Task: estimate the PBEsol result for Si: silicon with 2 Sn added and 3 Si removed, structure fca188.
Answer: energy from the start -0.12 eV

Q: What does PBEsol give for HfO2: the (−111) surface of monoclinic HfO2 with 3 F and 3 H added, structure e55a5e?
A: The energy from the start is -0.36 eV.